First-principles data

Compound; Symmetry; Case; Functional; Remark; Result
Ca2MgSbAs; Cmc21, orthorhombic; -; B1WC; -; computed band gap 1.3 eV
CaZn2H3O3F3; Cm, monoclinic; -; r²SCAN; -; static dielectric constant 7
Si4Ge3Sn; Pm, monoclinic; -; HISS+SOC; -; computed band gap 0.6 eV
Ba2C2Te; C2/m, monoclinic; -; r²SCAN; -; mean distance from the C site to its first shell of neighbours 1.256 Å
ZrSiN2O; Cc, monoclinic; -; mBJ; doubtful; hole mass (harmonic mean over directions) 2.474 m_e
Zn2Y2Cu2As3P; Cm, monoclinic; biaxially strained by -2% in the (001) plane; PET-OMAD-S (machine-learned potential); without LO-TO splitting; highest zone-center phonon frequency 297 cm⁻¹
antiperovskite Y3SnC; -; constrained to the Y3PbC lattice; WC; -; density of states within about 0.2 eV of the Fermi level 0.435 states/eV per atom
ZrSn2O6; P-31m, trigonal; constrained to the ZrGe2O6 lattice; PET-OMAD-S (machine-learned potential); without LO-TO splitting; highest zone-center phonon frequency 880 cm⁻¹
La4O4TeS; Cmmm, orthorhombic; -; r²SCAN; -; hole mass (harmonic mean over directions) 0.708 m_e
AlB2PAs2; Imm2; -; r²SCAN; -; formation energy -0.2 eV per atom
NbPt4; I4/m; -; r²SCAN; -; "lattice constant a 6.304 Å; lattice constant c 3.930 Å; density 18.57 g/cm³; mean distance to the nearest neighbour 2.775 Å; mean distance from Nb to its 12 nearest neighbours 2.797 Å"
InGaAl2P2Sb2; P2, monoclinic; -; SCAN+rVV10; -; computed band gap 0.5 eV
Nb3Mo2Pd; P4/mmm, tetragonal; -; WC; -; computed band gap 0.0 eV
Rh6CuNiAl4; I4/mmm, tetragonal; biaxially strained by -0.75% in the (100) plane; r²SCAN; -; volume 13 Å³ per atom
Na2YBiSe4; P2/m, monoclinic; constrained to the Na2AcBiSe4 lattice; MACE-MPA-0 (machine-learned potential); without LO-TO splitting; highest zone-center phonon frequency 188 cm⁻¹
YPtAg; Cmcm, orthorhombic; -; r²SCAN; -; resistivity at 300 K 15 μΩ cm
WMoSiGe3; Cm, monoclinic; -1% uniaxial strain parallel to [100]; PBEsol+DMFT; -; "largest lasting moment of a d shell in the paramagnet 0.000 μB; largest instantaneous moment of a d shell 1.695 μB; mass enhancement of the quasiparticles 1.030"
Ti2TaW2N5; P3m1, trigonal; -; HSEsol+SOC; -; density of states within about 0.2 eV of the Fermi level 0.313 states/eV per atom
VNiGa; I4mm, tetragonal; -; PBEsol; -; bulk modulus 188 GPa
Mn3SnAs; P-4m2, tetragonal; -; HISS; -; "density of states within about 0.4 eV of the Fermi level 0.336 states/eV per atom; largest spin moment on one atom 4.677 μB"
ZnIn2Se4; P-42m; -; PBEsol; -; bulk modulus 38 GPa
La3RuZn2; P4/mmm, tetragonal; biaxially strained by -0.8% in the (001) plane; HISS; -; lowest optical phonon at the zone centre (negative if imaginary) 55.13 cm⁻¹
Sc2InGaS6; Pm, monoclinic; -; rVV10; -; bulk modulus 29 GPa
AgCdSbO4; I-4; on the lattice of AgZnSbO4; PBEsol; -; computed band gap 0.0 eV